DFT results

| formula | space group | system | functional | result |
|---|---|---|---|---|
| PNO | I212121 | -1.6% uniaxial strain along [100] | DFT (r2SCAN) | longest P bond length in the first coordination shell 1.595 Å; average transverse strain 0.057 % |
| Ga3AlP2Sb2 | Cmm2, orthorhombic | - | hybrid DFT (HSE06) | longest P bond length in the first coordination shell 2.432 Å |
| Ga2BN2P | Imm2, orthorhombic | uniaxial [001] strain of +1% | DFT (r2SCAN) | longest P bond length in the first coordination shell 1.992 Å; average transverse strain -0.281 % |
| In3AlPAs3 | Pmm2, orthorhombic | at a pressure of 4 GPa | hybrid DFT (HSE06) | longest P bond length in the first coordination shell 2.527 Å; volume change -5.292 % |